Computed values

rutile GeO₂ (P4₂/mnm, #136), (F_O + Va_O) complex, charge 0, spin 1/2, about C2v symmetry, nucleus: Ge with 4 O at 1.87 to 1.99 Å, with the most spin, mean of 2 alike by PBEsol on HSE06 geometries -> nuclear quadrupole coupling constant CQ of ⁷³Ge 46.4 MHz, spin density integrated over the atom's Voronoi cell 0.241 electrons
alpha-quartz SiO₂ (P3₂21, #154), (Ge_Si + Cuᵢ) complex, charge 0, spin 1/2, about C1 symmetry, nucleus: Ge with 4 O at 1.76 to 2.09 Å and 1 Cu at 2.33 Å, part of the defect, 2.33 Å from the atom with the most spin by DD-PBE0 on HSE06 geometries (remark: this charge is never the stable one) -> nuclear quadrupole coupling constant CQ of ⁷³Ge 45.3 MHz, spin density integrated over the atom's Voronoi cell 0.282 electrons
monoclinic ZrO₂, (Ge_Zr + Y_Zr) complex, charge 0, spin 1/2, about C1 symmetry, nucleus: Ge with 6 O at 1.86 to 2.02 Å, part of the defect, 2.87 Å from the atom with the most spin by PBEsol on HSE06 geometries (remark: a lower, rearranged state exists) -> nuclear quadrupole coupling constant CQ of ⁷³Ge -4.23 MHz, spin density integrated over the atom's Voronoi cell -0.004 electrons